r²SCAN run on magnesium scandium oxide Mg2Sc6O (#225) finished: length of lattice vector a = 9.096 angstrom
r²SCAN run on TaNb4Se2S2 (#12), bromine atom occupying a sulfur lattice site, 1-in-6 replacement finished: length of lattice vector a = 13.82 angstrom, unit-cell parameter b = 3.376 angstrom, lattice parameter c = 9.746 angstrom, ⟨dNN⟩ (dopant site, 6-fold coordination) = 2.939 angstrom, change in cell volume per atom = 1.310 %